First-principles data

HfZrV4 [F-43m], neutral Zr vacancy, 24-atom cell, from the pure elements | PET-OMat-S (machine-learned potential) | energy of formation: 3.34 eV
1T-titanium(IV) selenide, Si_{Ti}, 1 in 9 | SOGGA | density of states N(E) averaged over approximately EF ± 0.4 eV: 0.359 states/eV per atom
intermetallic TiTa2Nb6 (001) [C2/m, No. 12], 15.1 Å film | DFT-PBEsol | work function φ: 3.97 eV
Mn2IrPtSn2 [P-4m2] | DFT-PBEsol (remark: doubtful) | formation energy referenced to the F-43m phases of MnPtSn and MnIrSn: 0.735 meV/atom
Be2SeTe [P-4m2, No. 115], S_{Se}, 1 in 16 | DFT-HSE06 | calculated maximum gap around the Fermi energy: 2.586 eV | calculated energy gap between occupied and unoccupied states: 2.586 eV
Pd4BiP (palladium bismuth phosphide) [Cm, No. 8] | DFT (LDA) | density of states N(E) averaged over approximately EF ± 0.4 eV: 0.389 states/eV per atom
intermetallic HfGaAl (001) [P4/nmm, No. 129], 20.9 Å film | optB88-vdW | density of states N(E) averaged over approximately EF ± 0.2 eV: 0.487 states/eV per atom
AuO (gold oxide) [C2/c, No. 15] | DFT (LDA) | density of states N(E) averaged over approximately EF ± 0.2 eV: 0.242 states/eV per atom
Na2LiRhH6 (sodium lithium rhodium hydride) [Fm-3m, No. 225], (110)-oriented surface, 5.1 Å film | HSEsol | calculated bandgap energy: 4.33 eV
intermetallic EuPt4In [F-43m, No. 216], K_{Eu}, 1 in 4 | DFT-PBEsol | a: 7.584 angstrom | average bond length at the dopant site (16 nearest neighbors): 3.179 angstrom | lattice volume change on a per-atom basis: 0.186 %
In3GaAl3N7 (indium gallium aluminum nitride) [Cm, No. 8], Cd_{In} (site 1 of 3), 1 in 6 | TASK (remark: doubtful: the moment doesn't fit the electron count, so bands are partly filled on this k-mesh) | net spin magnetic moment per cell: 0.810 μ_B | maximum atom-resolved spin moment: 0.233 μ_B
Ti4AlSb (titanium aluminum antimonide) [C2/m, No. 12] | DFT-r2SCAN | density of states N(E) averaged over approximately EF ± 0.2 eV: 0.821 states/eV per atom
ClHgTe [P-1, No. 2], ultrathin sheet, 2 layers | r2SCAN+D3(BJ)+SOC | cleavage energy: 0.40 J/m²
LaTl5S4 (lanthanum thallium sulfide) [C2/m, No. 12] | DFT-PBEsol | calculated bandgap energy: 0.48 eV
Ni2Mo3O8 (nickel molybdenum oxide) [P6_3mc, No. 186], Ga_{Ni} (4-fold site), 1 in 4 | DFT-HSE06 (remark: doubtful: the run may have ended in a false, metastable or unconverged electronic or spin state) | net spin magnetic moment per cell: 5 μ_B
Ga3Al4N7 [Cm], Fe substituting for Ga (site 3 of 3), 1 in 6 | DFT-HSE06 | calculated maximum gap around the Fermi energy: 3.033 eV | calculated energy gap between occupied and unoccupied states: 3.033 eV | net spin magnetic moment per cell: 5 μ_B | maximum atom-resolved spin moment: 3.873 μ_B